Computed values

r2SCAN+rVV10 gives Si-site Be (BeSi) in β-silicon nitride (1 in 18) (remark: doubtful: the moment doesn't fit the electron count, so bands are partly filled on this k-mesh) a total magnetic moment per cell of 1.776 Bohr magnetons and a maximum local spin moment of 0.487 Bohr magnetons.
r²SCAN gives monoclinic ScAg₃As₂O₇N in No. 8 (close pair) a total magnetic moment per cell of 2 Bohr magnetons and a maximum local spin moment of 0.834 Bohr magnetons.